[DFT-HSE06] lutetium gallium oxide (LuGaO3) (P6_3cm): theoretical VBM–CBM gap = 4.6 eV
[r²SCAN+rVV10] lisiguangite (BiCuPtS3): theoretical VBM–CBM gap = 0.7 eV
[DFT-HSE06] magnesium tungsten oxide (Mg3WO6) (P2_1/c): theoretical VBM–CBM gap = 4.7 eV
[HSE06+D3] Ag2CdSiSeS3 (Pmn2_1): theoretical VBM–CBM gap = 2.0 eV
[DFT-r2SCAN] Cs3Rb(O2)4 (I-42m): theoretical VBM–CBM gap = 0.8 eV
[DFT-r2SCAN] Ba2CuIrO6 (I4/m): theoretical VBM–CBM gap = 0.5 eV
[DFT-r2SCAN] Sr4GaSi3 (Amm2): theoretical VBM–CBM gap = 0.0 eV
[DFT-r2SCAN] Ag-Al compound Ag3Al (P6_3/mmc): theoretical VBM–CBM gap = 0.0 eV